Calculated properties

At the PBE0-D3(BJ)//ωB97X-D3(BJ) level, the gas-phase dissociative electron attachment e⁻ + SnFI2 → SnI2 + F⁻ (remark: not checked against measurements) shows a 0 K thermochemical threshold energy of -0.12 eV.

At the HSE06 ΔSCF on r2SCAN+rVV10 geometries level, a C atom (bonded to 2 O and C, and to O of the surface) of intact adsorbed acetic acid on bare monoclinic HfO2(001) (coverage 0.95 per nm²) (remark: its lab check passed, but had no case like this; the surface is metastable, as it has a lower form; at best metastable, as a reacted form is lower; a bond of the surface opens) shows a C 1s binding energy (referenced to the vacuum level of the adsorbate-free surface, calibrated to one measured line) of 295.35 eV.

At the ωB97M-V/SMD//B3LYP-D4 level, the Si(GeH3)(SiH3)(OH)-SiH3 + H2O2 reaction in water (Si-Si bond oxidation, SiGe cluster model) (3 more waters included explicitly, 1 mol dm⁻³ etchant, oxidation proceeds stepwise) (remark: this method missed its lab check) shows a Gibbs free energy barrier at 25 °C (largest rise from the reactants or any preceding minimum) of 105.9 kJ/mol, a lg(k/s⁻¹) per bond from Eyring theory at 25 °C and c(etchant) = 1 mol/L of -5.8 and a per-bond log_10(k_TST/L mol⁻¹ s⁻¹) at 25 °C in the dilute limit of -5.8.

According to ωB97M-V//ωB97X-D3(BJ), gaseous GeI (name: iodogermylidyne radical) has a weight of Ge-centered 4p orbitals in the relaxed anion's excess-electron orbital of 91 %, a weight of I-centered 5p orbitals in the relaxed anion's excess-electron orbital of 8 % and an RMS radius of the excess-electron orbital in the relaxed anion of 2.0 Å.

According to harmonic transition-state theory on RPBE//rev-vdW-DF2, the elementary step Al(C2H5)2Br* + * → Al(C2H5)Br* + C2H5* on Al-terminated Al3Ta(110) (remark: no saddle was found on the path) has a log10 of the forward rate constant in s⁻¹ at 200 °C of 12.6, a log10 of the forward rate constant in s⁻¹ at 300 °C of 12.7, a log10 of the forward rate constant in s⁻¹ at 400 °C of 12.9, a log₁₀(k_−1/s⁻¹), reverse step, per site with θ = 1 for each reacting adsorbate, T = 300 °C of 11.6 and a reactive sticking coefficient at 300 °C (log10) of -1.1.

At the DFT-r2SCAN level, a Zn atom (neighbours O at 1.87, 1.96, 2.02 and 2.05 Å; nearest metal Zn at 2.76 Å; 4.53 Å from the defect) at an O vacancy (charge +1; the missing O was bonded to 1 Ga and 3 Zn; nearest metals Zn at 1.6 Å, Zn at 1.9 Å, Zn at 2.2 Å, Ga at 3.2 Å and Zn at 3.2 Å) in gallium zinc oxide (amorphous, 1 Ga per 2 Zn) (remark: a learned potential made the glass; this form is never the stable one in HSE06) shows an integrated s spin density within the atom's PAW sphere of 0.005 electrons, a p-projected spin density integrated over the atomic PAW sphere of 0.003 electrons and a d contribution to the atomic spin moment inside the PAW sphere of 0.001 electrons.

At the HSE06 on r2SCAN geometries level, an In atom (bonded to 5 O; to 6 O without the defect; 2.60 Å from the defect) at an O vacancy holding one H (charge +1; as H on metal; the missing O was bonded to 1 In and 3 Zn; nearest metals Zn at 1.9 Å, Zn at 2.3 Å, In at 2.6 Å, Zn at 2.9 Å and Ga at 3.2 Å) in melt-quenched amorphous InGaZnO4 (quench rate 270 K/ps) (remark: such values missed their lab check, which had only other elements; a learned potential made the glass; includes a lasting rearrangement of the glass) shows a quadrupole coupling constant C_Q of ¹¹⁵In of 216 MHz.

At the DFT-r2SCAN level, an O atom (bonded to 2 In and 1 Ga at 1.83 to 2.16 Å) (the higher in coupling of 2 such) in indium gallium oxide (amorphous, 3 In per 1 Ga) (quenched sample no. 4, free of defects) (remark: such values missed their lab check; a learned potential made the glass) shows a ¹⁷O quadrupole coupling constant (C_Q) of 5.61 MHz and an EFG tensor asymmetry of 0.64.

At the DFT-PBEsol level, the asymmetric 48.9° grain boundary (1 -4 0)/(-10 -2 7) (Σ51) in fcc Rh (remark: not checked against measurements) shows a grain-boundary energy γ_GB of 1.81 J/m^2.

According to r2SCAN+rVV10, Al-doped polar orthorhombic ZrO2 (Pca2₁) with Al on 6.25% of cation sites, compensating vacancies on 1.56% of O sites, and the dopants filling adjacent cation planes normal to b in turn (σ = 0, Zr30Al2O63 simulation cell, monodomain, direction 1 = longest axis, direction 3 = +P defined from the fluorite structure) (remark: not checked against measurements) has a C11 of 312 GPa, a C22 of 381 GPa, a C33 of 383 GPa, a C23 of 127 GPa, a C13 of 96 GPa and a C12 of 128 GPa.

According to r2SCAN on r2SCAN+rVV10 geometries, the adsorbed product of the step Si-H* + HfCl4 → Si-HfCl3* + HCl on (110) face of silicon whose topmost atoms each carry a single hydrogen atom (coverage 0.80 × 10¹⁴ cm⁻²) (remark: the product may have lower forms) has a ΔVL on adsorption with respect to the adsorbate-free substrate of 0.18 eV.

According to B2GP-PLYP-D3(BJ)//ωB97X-D3(BJ), the gas-phase ion-pair formation e⁻ + Ni(EtCp)2 → Ni(EtCp)⁺ + EtCp⁻ + e⁻ (remark: not checked against measurements; a ground state's spin is unsure) has a 0 K thermochemical threshold energy of 8.54 eV.

At the rev-vdW-DF2 level, the surface reaction SiI2(CH3)2_ads → SiI(CH3)2_ads + I_ads on single-crystal Cu(111) (remark: not checked against measurements; an adsorbate has partly split) shows a reaction energy at infinite separation of the adsorbed species of -1.29 eV.

According to r2SCAN+rVV10, AlMe3 adsorbed on α-cristobalite SiO2(101) with 4.9 NH2 per nm² (coverage 0.61 per nm², intact) (remark: not checked against measurements; counts from the monomer, though the vapour can be largely dimers; the surface is metastable, as it has a lower form) has an adsorption energy (negative if bound) of -1.53 eV.

According to RPBE ΔSCF on r2SCAN+rVV10 geometries, a surface Mo atom (bonded to 10 Mo, and to F of the adsorbate; 0.1 Å above the adsorbate-free surface's top heavy atom; one of 5 alike) beside reacted SiF4 (split into F3Si (on Mo) and F (on Mo)) on clean Mo(110) surface (coverage 0.89 × 10¹⁴ cm⁻²) (remark: its lab check passed, but had no case like this; other products may be lower) has a binding energy of the Mo 3d5/2 photoemission line (zero at the Fermi level, calibrated using one measured line) of 227.82 eV and a Mo 3d5/2 relative binding energy (substrate line set to zero) of -0.08 eV.

According to PBEsol on rescaled r2SCAN geometries, B trapped at a vacancy of Al in Ni3Al in Pm-3m (B next to 8 Ni, including the vacancy's formation, B taken from α-rhombohedral B, removed Al referred to the pure element) (remark: not checked against measurements; run without spin, though r2SCAN would give the crystal moments) has a dissolution energy neglecting zero-point vibrations of 2.39 eV.

At the DFT-r2SCAN level, Mg_{i} migration in monoclinic gallia (path: the lowest for long-range travel along one line, charge +2) (remark: a rival form or path lies close; not checked against measurements) shows a lowest principal value of the migration dipole tensor, P_saddle − ⟨P_ground⟩ with the ground state averaged over its orientations (positive when it dilates the lattice) of -6.2 eV, a middle eigenvalue of ΔP = P_saddle − ⟨P_ground state⟩, with ⟨ ⟩ the average over orientations (positive for lattice expansion) of -2.6 eV and a largest principal value of the saddle-point elastic dipole tensor relative to the orientationally averaged ground-state dipole tensor (positive for lattice expansion) of 0.0 eV.

At the optB88-vdW//rev-vdW-DF2 level, the CH2 adsorbate on the Al termination of RuAl(100) with an existing CH3 adlayer (7.4 CH3 nm⁻²) (lateral cell area: 1.07 nm²) (remark: the same calculation in rev-vdW-DF2 missed its lab check on clean surfaces) shows a formation energy relative to CH4(g) and H2(g) of 1.76 eV and an adsorption energy relative to that on the clean surface (positive = destabilized) of 0.78 eV.

According to r2SCAN+rVV10//rev-vdW-DF2, Al(CH3CH(CH2)CH3)(acac) adsorbed on Al/Ir-terminated IrAl(110) (acac: acetylacetonate) (remark: the same calculation in rev-vdW-DF2 missed its lab check) has an E_f (vs. Al(s), CH4(g), H2O(g), H2(g)) of 4.05 eV.

At the RPBE//rev-vdW-DF2 level, the reaction Ti(N(CH3)2)4* → Ti(N(CH3)2)3* + N(CH3)2* on Si-terminated C54-TiSi2(111) precovered with 8.8 Si per nm² (1.82 nm² cell) (remark: this method puts whole depositions too far uphill; the surface itself rearranges; the search may have missed a lower arrangement of the layer) shows a reaction energy at infinite separation of the adsorbed species of -0.07 eV.

According to ωB97M-V//ωB97X-D3(BJ), the gas-phase dissociation C2H5I⁺ → CH3CHI + H⁺ (parent molecule: iodoethane) (remark: not checked against measurements) has a dissociation energy (T = 0 K) of 8.50 eV.

According to r2SCAN+rVV10, the reaction O-H* + MoCp2H2 → O-MoH2(C5H5)* + CpH (MoCp2H2 = bis(cyclopentadienyl)dihydridomolybdenum) at a full inhibitor layer of bis(dimethylamino)dimethylsilane (bound by SiMe2(NMe2)2 + H* → SiC4H12N* + C2H7N; 1.8 per nm²) on amorphous Al2O3 with 7.2 OH per nm² (1.11 nm² cell) (remark: one patch of a glass that a learned potential made; the slab has a lower form) has a reacting H-C distance at the transition state of 1.34 Å, a reacting Mo-O distance at the transition state of 1.98 Å, a reacting O-H distance at the transition state of 1.27 Å, a shortest reacting Mo–C distance at the TS (of 5) of 2.45 Å and a longest reacting Mo–C bond distance in the transition-state structure, of 5 of 3.67 Å.

According to DFT (LDA), polar orthorhombic (Pca21) ZrO2 with Sc on 6.25% of the cation sites and compensating vacancies on 1.56% of the O sites ((001) film at 0% biaxial strain, one quasi-random Zr30Sc2O63 cell) (remark: not checked against measurements) has a unit-cell parameter a of 5.201 Å, a lattice constant b of 5.015 Å and a c of 5.041 Å.

At the r2SCAN+rVV10 level, the band of the rock of CH3 bonded to N (mixed with the antisymmetric N-C stretch of CH3 bonded to N; the 3rd highest in wavenumber of 3 such; one mode per cell) at the reacting site after the step Ge-H* + SiMe3(NMe2) → Ge-NMe2* + SiHMe3 on Ge(100)-(2×1), with one H on each dimer atom (1.3 nm² cell) (remark: the product may have lower forms) shows a band composition (share of the assigned motion) of 74 %.